First-principles data

zinc-blende Si₀.₅Ge₀.₅ in F-43m, No. 216, vanadium interstitial defect, an ordered alloy, charge 0, spin 1/2, about C3v symmetry, nucleus: Ge with 4 Si at 2.40 to 2.48 Å and 1 V at 2.78 Å, 2.78 Å from the atom with the most spin, mean of 3 alike
functional: r2SCAN on HSE06 geometries
remark: the ground state is unsure; the isotropic part lacks core polarization
isotropic ⁷³Ge hyperfine constant: -3.14 MHz
⁷³Ge axial hyperfine parameter b (defined by A∥ = a + 2b): -3.12 MHz